DFT results

r²SCAN on HSE06 geometries run on monoclinic HfO₂ [P2₁/c], Lu–Ti complex (Lu_Hf–Ti_Hf), charge +1, spin 1, about C1 symmetry, nucleus: Hf with 7 O at 2.03 to 2.21 Å, 4.46 Å from the atom with the most spin finished: net spin on the atom (in its Voronoi cell) = -0.015 electrons
r²SCAN on HSE06 geometries run on 3C-SiC [F-43m], Co on Si's site, 3C polytype, charge -1, spin 2, about D2d symmetry, nucleus: C with 4 Si at 1.87 to 1.89 Å, 4.77 Å from the atom with the most spin, mean of 8 alike finished: net spin on the atom (in its Voronoi cell) = 0.017 electrons